{"compound": "rutile molybdenum dioxide(110)", "system": "9.8 Å thick", "method": "DFT (r2SCAN)", "net magnetic moment [μB/atom]": 0.7}
{"compound": "Nb6MoMn", "space_group": "Cmmm", "method": "optB86b-vdW", "density of states within about 0.4 eV of the Fermi level [states/eV per atom]": 0.921}
{"compound": "Sc2PdAu", "space_group": "P4/mmm, #123", "system": "zirconium at the scandium position (Zr(Sc)), 1-in-16 replacement", "method": "DFT (r2SCAN)", "density of states within about 0.4 eV of the Fermi level [states/eV per atom]": 0.720}
{"compound": "Ca3Rh8In", "space_group": "R3m, #160", "method": "DFT (r2SCAN)", "density of states within about 0.4 eV of the Fermi level [states/eV per atom]": 0.931}
{"compound": "Sr2CuSi2O7", "space_group": "P-421m, #113", "system": "lithium at the copper position (Li(Cu)), 1-in-4 replacement", "method": "DFT (r2SCAN)", "net spin moment of the cell [μB]": 4, "largest spin moment on one atom [μB]": 0.841}
{"compound": "In7Te10", "space_group": "R32", "system": "Ge substituting for Te (site 5 of 5), 1 in 20", "method": "hybrid DFT (HSE06)", "theoretical widest gap near the Fermi level [eV]": 1.403, "theoretical gap between filled and empty levels [eV]": 1.403}
{"compound": "ordered Mg0.25Cd0.75S", "space_group": "P-43m, #215", "method": "hybrid DFT (HSE06)", "bulk modulus [GPa]": 59}
{"compound": "Zr3Pd12In", "space_group": "P4/mmm, #123", "method": "optB88-vdW", "density of states within about 0.4 eV of the Fermi level [states/eV per atom]": 0.171}
{"compound": "BeSiP2", "space_group": "I-42d, #122", "method": "DFT (r2SCAN)", "shear modulus (Hill average) [GPa]": 76.40, "Young's modulus (Hill average) [GPa]": 182.6, "elastic constant C11 [GPa]": 175.3, "elastic constant C12 [GPa]": 59.52, "elastic constant C13 [GPa]": 61.96, "elastic constant C33 [GPa]": 179.9}
{"compound": "HfZrIr2W2", "space_group": "Imm2, #44", "method": "hybrid DFT (HSE06)", "bulk modulus [GPa]": 255}
{"compound": "Zr5TaIr2", "space_group": "P-4m2, #115", "method": "PET-OMat-S (machine-learned potential)", "volume [Å³/atom]": 19}
{"compound": "Nb3VCr2Co2", "space_group": "I4mm", "method": "r2SCAN+rVV10", "remark": "doubtful: a missing or small moment may come from starting with too little spin, or none", "formation energy [eV/atom]": 0.1}
{"compound": "HfFeRhAl(110)", "space_group": "F-43m, #216", "system": "6.5 Å thick", "method": "SevenNet-l3i5 (machine-learned potential)", "surface energy [J/m2]": 1.9}
{"compound": "Rb2Ag4S3", "space_group": "C2/m, #12", "system": "arsenic at the sulfur position (As(S)) (site 2 of 3), 1-in-12 replacement", "method": "PET-OMat-S (machine-learned potential)", "substitution energy [eV]": 1.4}
{"compound": "Ge2Bi2S5", "space_group": "P-3m1, #164", "method": "mTASK", "remark": "doubtful", "hole mass (harmonic mean over directions) [m_e]": 0.399}
{"compound": "TiHfNbC3", "space_group": "I4mm", "system": "(110) surface, 4.5 Å film", "method": "DFT-PBEsol", "surface energy [J/m2]": 2.0}
{"compound": "CaLa2CBi", "space_group": "P4/mmm, #123", "system": "neutral carbon vacancy (V(C)), 30 atoms per supercell, pure elements as reference", "method": "MACE-MPA-0 (machine-learned potential)", "formation energy [eV]": 0.8}
{"compound": "BaTl2S2", "space_group": "R-3m, #166", "system": "zinc at the thallium position (Zn(Tl)), 1-in-14 replacement", "method": "DFT (LDA)", "remark": "doubtful: it includes the strain energy of another functional's geometry", "substitution energy [eV]": 1.2}
{"compound": "LiBaBi(11-20)", "space_group": "P63/mmc, #194", "system": "5.0 Å thick", "method": "hybrid DFT (HSE06)", "surface energy [J/m2]": 0.5}
{"compound": "Rb2PdF2Cl2", "space_group": "Cmmm, #65", "system": "neutral chlorine self-interstitial (Cl(i)), 28-atom supercell", "method": "HISS", "theoretical gap between filled and empty levels [eV]": 1.842, "net spin moment of the cell [μB]": 1, "largest spin moment on one atom [μB]": 0.319}
{"compound": "YPo", "space_group": "Fm-3m", "system": "Bi substituting for Po, 6.25% Bi", "method": "vdW-DF2", "density of states within about 0.4 eV of the Fermi level [states/eV per atom]": 0.705}
{"compound": "SrAu4ZnIn", "space_group": "I-4m2, #119", "system": "neutral indium vacancy (V(In)), 28 atoms per supercell, pure elements as reference", "method": "DFT (r2SCAN)", "formation energy [eV]": 0.9}
{"compound": "MgZn2S2Se", "space_group": "Cm, #8", "system": "arsenic at the sulfur position (As(S)) (next to 1 Mg and 3 Zn), 1-in-12 replacement", "method": "GW (G₀W₀@r2SCAN)", "theoretical widest gap near the Fermi level [eV]": 1.884, "theoretical gap between filled and empty levels [eV]": 1.155}
{"compound": "Zr3AlC", "space_group": "Cmcm, #63", "system": "neutral aluminum on the zirconium site (Al(Zr)) (14-fold site), 30-atom supercell", "method": "hybrid DFT (HSE06)", "density of states within about 0.4 eV of the Fermi level [states/eV per atom]": 0.490}
{"compound": "magnesium iodide", "space_group": "R-3m, #166", "method": "MS1", "mean electron effective mass [m_e]": 0.58}
{"compound": "MgB2C2", "space_group": "Pnnm, #58", "system": "neutral carbon on the boron site (C(B)), 60-atom supercell", "method": "DFT-PBEsol", "remark": "doubtful: the moment doesn't fit the electron count, so bands are partly filled on this k-mesh", "net spin moment of the cell [μB]": 0.555, "largest spin moment on one atom [μB]": 0.072}
{"compound": "Mg2TiPd9", "space_group": "P4/mmm, #123", "system": "neutral palladium vacancy (V(Pd)) (site 2 of 4), 48 atoms per supercell, pure elements as reference", "method": "optB88-vdW", "remark": "doubtful: it includes the strain energy of another functional's geometry", "formation energy [eV]": 1.2}
{"compound": "KVSe2(11-20)", "space_group": "P63/mmc, #194", "system": "3.5 Å thick", "method": "DFT (r2SCAN)", "remark": "doubtful: the cells may differ in a second way, such as a distortion that only some of them made, so their differences needn't come from the stated change", "ionization energy [eV]": 3.8}
{"compound": "CsInBr3(010)", "space_group": "P-1, #2", "system": "7.5 Å thick", "method": "hybrid DFT (HSE06)", "surface energy [J/m2]": 0.1}
{"compound": "LiVF6", "space_group": "C2/m, #12", "system": "oxygen at the fluorine position (O(F)) (site 2 of 2), 16.7% O substitution", "method": "DFT-PBEsol", "net spin moment of the cell [μB]": 1, "largest spin moment on one atom [μB]": 0.658}
{"compound": "AlBiSe", "space_group": "P21/m, #11", "system": "ultrathin sheet, 2 ML", "method": "rVV10", "theoretical smallest direct gap [eV]": 0.863}
{"compound": "Mo2Zn", "space_group": "P-3m1", "system": "(10-10) surface, 7.7 Å film", "method": "r2SCAN+D3(BJ)", "surface energy [J/m2]": 3.5}